Simulation summary

compound & method & separation work [J m⁻²] & minimum interfacial distance [Å] & interfacial dipole energy [eV] \\
\hline
BN(0001) [P6$_3$/mmc] on GaSe(0001) [P-6m2] & r²SCAN+rVV10 & 0.292 & 3.47 & -0.186 \\
AlP(100) [F-43m] on CaGeN$_2$(001) [I-42d] & r²SCAN+rVV10 & 3.68 & 1.92 & 2.84 \\